{"formula": "Co2TbSi2", "sg": "I4/mmm, No. 139", "case": "(103) slab, Co termination above Si", "xc": "r²SCAN", "outer atoms move out from slab middle (Co) [Å]": -0.28}
{"formula": "Sn5Rh6B2", "sg": "P-62m, No. 189", "case": "(0001) slab, a half layer of Sn2B termination above 3 Rh", "xc": "r²SCAN", "outer atoms move out from slab middle (Sn) [Å]": -0.25, "outer atoms move out from slab middle (B) [Å]": -0.19}
{"formula": "SnAgLa3S7", "sg": "P63, No. 173", "case": "(11-20) slab, La termination above S", "xc": "r²SCAN", "outer atoms move out from slab middle (La) [Å]": -0.38}
{"formula": "LaRhIn5", "sg": "P4/mmm", "case": "(101) surface, ending in half a plane of La over In", "xc": "r²SCAN", "outer atoms move out from slab middle (La) [Å]": -0.13}
{"formula": "juangodoyite Na2CuC2O6", "case": "(001) slab, NaO termination above CO", "xc": "r²SCAN", "outer atoms move out from slab middle (O) [Å]": -0.17, "outer atoms move out from slab middle (Na) [Å]": -0.53}
{"formula": "InScZnS4", "sg": "Imma, No. 74", "case": "(011) slab, a half layer of In termination above Zn", "xc": "r²SCAN", "outer atoms move out from slab middle (In) [Å]": -0.42}
{"formula": "C10H8O6Zn", "sg": "C2/c", "case": "(010) surface, ending in 2 H over 2 O", "xc": "r2SCAN+rVV10", "outer atoms move out from slab middle (H) [Å]": -0.08}
{"formula": "tetragonal SFMO", "sg": "I4/m, No. 87", "case": "(100) slab, a half layer of O termination above a half layer of O and Sr2FeMoO2", "xc": "r²SCAN", "outer atoms move out from slab middle (O) [Å]": -0.17}
{"formula": "stannite copper zinc germanium selenide", "case": "(101) slab, a half layer of Zn termination above Se", "xc": "r²SCAN", "outer atoms move out from slab middle (Zn) [Å]": -1.48}
{"formula": "M-type gadolinium tantalate", "case": "(110) slab, GdO termination above O", "xc": "r²SCAN", "outer atoms move out from slab middle (O) [Å]": 0.15, "outer atoms move out from slab middle (Gd) [Å]": -0.29}
{"formula": "Bi2AgF12", "sg": "P-1, No. 2", "case": "(100) slab, F termination above 2 F", "xc": "r2SCAN+rVV10", "outer atoms move out from slab middle (F) [Å]": 0.03}
{"formula": "Ga8YCa2", "sg": "Immm, No. 71", "case": "(100) slab, Ga8YCa2 termination above Ga8YCa2", "xc": "r²SCAN", "outer atoms move out from slab middle (Ca) [Å]": -0.02, "outer atoms move out from slab middle (Y) [Å]": -0.11}
{"formula": "RhMn", "sg": "Pm-3m, No. 221", "case": "(110) slab, RhMn termination above RhMn", "xc": "r²SCAN", "outer atoms move out from slab middle (Mn) [Å]": 0.07, "outer atoms move out from slab middle (Rh) [Å]": -0.13}
{"formula": "NiMg2O4", "sg": "Imma, No. 74", "case": "(110) slab, a half layer of Mg termination above MgNiO4", "xc": "r2SCAN+U", "outer atoms move out from slab middle (Mg) [Å]": -0.80}
{"formula": "MoLaBa2O6", "sg": "C2/m, No. 12", "case": "(001) slab, a half layer of La termination above O", "xc": "r2SCAN+U", "remark": "The ionisation energy lies outside the usual range, so it may be wrong", "outer atoms move out from slab middle (La) [Å]": -0.14}
{"formula": "PrKS2", "sg": "R-3m, No. 166", "case": "(0001) slab, a half layer of K termination above S", "xc": "r2SCAN+rVV10", "outer atoms move out from slab middle (K) [Å]": -0.32}